DFT results

Formula; Space group; Case; Theory; Remark; Result
ZnO; P63mc; wurtzite structure, in tension along [2-1-13], other stresses relaxed; PBEsol; the same calculation in r2SCAN missed its lab check; ideal tensile strength σ_ideal at the first Cauchy stress maximum 20.0 GPa
amorphous multicomponent oxide with In, Ga and Zn cations in a mole ratio of 3:2:1; -; "Ga atom (bonded to 4 O; 3.96 Å from the defect) at interstitial H (charge -1; as H on metal; nearest metals Zn at 1.6 Å, In at 1.9 Å, In at 2.8 Å, Ga at 3.1 Å and In at 3.4 Å)"; r2SCAN; "not checked against measurements; a learned potential made the glass; usually not the lowest form at this charge; includes a lasting rearrangement of the glass; without the cell's charged background, about 0.2 eV higher per unit of positive charge; with the core hole its sign may differ"; "initial-state gallium 1s core-electron binding energy minus its mean value in the film without defects -0.26 eV; initial-state ΔBE(Ga 1s) vs. the same atom without the defect -0.23 eV"
amorphous ternary oxide containing gallium and zinc in a mole ratio of 2 to 1; -; "Ga atom (bonded to 4 O; 2.97 Å from the defect) at an O vacancy holding one H (charge +1; as H on metal; the missing O was bonded to 2 Ga and 1 Zn; nearest metals Ga at 1.7 Å, Zn at 1.8 Å, Ga at 3.0 Å, Zn at 3.3 Å and Ga at 3.5 Å)"; r2SCAN; "such values missed their lab check; a learned potential made the glass"; "⁷¹Ga QCC (C_Q) 17.3 MHz; EFG tensor asymmetry 0.42"
BN; F-43m; Pt on B's site; HSE06; "spin-orbit coupling matters here, and is left out; less sure for a partly filled d or f shell; the host's gap may be too narrow"; "E(+/2+) - E_VBM 0.62 eV; E_CBM - E(+/2+) 5.17 eV; E(0/+) - E_VBM 1.77 eV; donor ionization energy (0/+) 4.02 eV; acceptor ionization energy (-/0) 3.56 eV; E_CBM - E(-/0) 2.23 eV"
single Sc-for-Ni substitution in the outermost atomic layer of the Ni-terminated (100) facet of δ-Ni2Si; -; indexed with b < a < c; RPBE on rescaled rev-vdW-DF2 geometries; the same calculation in rev-vdW-DF2 missed its lab check on pure metals; ΔE_seg (this site minus the equivalent site at 4.4 Å depth) -0.97 eV
H-terminated Si(111) with an additional 6.9 H per nm²; -; recoil ejection of H from the surface, H knocked outward at 0° to the surface normal, no atom higher, 1 H-Si bond to the substrate, 1.15 nm² supercell at 0 K; r2SCAN; -; "initial length of the H–Si bond to the surface 1.48 Å; pre-recoil Bader charge Q_B of the H that receives the kick -0.62 e"
amorphous ternary oxide containing gallium and zinc in a mole ratio of 5 to 1; -; "Ga atom (with a share of the trapped electrons; neighbours O at 1.84, 1.89 and 1.92 Å; nearest metal Ga at 2.38 Å; 2.28 Å from the defect) at interstitial H (charge -1; as a hydroxyl; nearest metals Ga at 2.3 Å, Ga at 2.4 Å, Ga at 2.6 Å, Ga at 2.7 Å and Zn at 3.1 Å)"; r2SCAN; "such values missed their lab check; a learned potential made the glass; metals trap two of the electrons"; "⁷¹Ga QCC (C_Q) -28.5 MHz; EFG tensor asymmetry 0.52"
amorphous SiO2 with Si-CH3 at a density of 4.1 nm⁻²; -; one impact of a neutral 25 eV Kr atom, normal incidence, aimed 0.1 Å from the highest Si atom, on a line passing 1.28 Å from H 1.7 Å above the top and 1.40 Å from C 0.8 Å above the top, slab at 0 K; RPBE on r²SCAN geometries; "not checked against measurements; one trajectory, not a mean; a learned potential made the glass; too near zero to tell its sign"; E(relaxed slab) + E(departed species at rest) − E(initial slab) − E(free projectile) 0.14 eV
substitutional N on an O site with added H near the amorphous Al2O3/amorphous InGaZn4O7 interface; -; a-InGaZn4O7 side of interface 1, d = 2.2 Å; r2SCAN; "one site in one model; includes a wider rearrangement of the stack; the passivant doesn't stay bonded at the defect; an unsure charge correction; not checked against measurements"; E_b(H) at constant q = +4 (vs. free H atom, E_b > 0 means bound) 3.48 eV
SiH2Cl2* dissociating to SiHCl2* + H* on Co/Si-terminated CoSi(100) at 2.6 acac/nm²; -; 1.56 nm² cell, acac: acetylacetonate; harmonic transition-state theory on rev-vdW-DF2; "this method missed its lab check on clean surfaces' barriers; any barrier to entering the layer is left out"; log10 of the probability of reaction per impinging gas molecule at 300 °C, provided the layer does not block it -2.1
HfO2, polar orthorhombic Pca21 structure, O sublattice 3.12% vacant with no charge compensation; -; epitaxially constrained to the polar phase's +2% biaxially strained (001) plane, in its own most stable orientation, Hf32O62 cell; PBEsol; not checked against measurements; "shortest lattice parameter of the pseudocubic cell 4.947 Å; length of the middle pseudocubic axis 5.115 Å; longest pseudocubic lattice parameter 5.332 Å"
hexagonal wurtzite Zn0.67Mg0.33O(0001) slab between the V-terminated (111) surfaces of two VN electrodes shorted together; -; t = 8 cation planes, chain-ordered alloy with zigzag chains of the less abundant cation, B1 VN lattice-matched to the film by strain, single domain, numbering starting at the interface P points away from; r²SCAN+rVV10; "not checked against measurements; an electrode reconstructed; an interface reacted"; "mean Bader charge per cation in cation plane 7 1.03 e; mean Bader charge per cation in cation plane 8 0.51 e"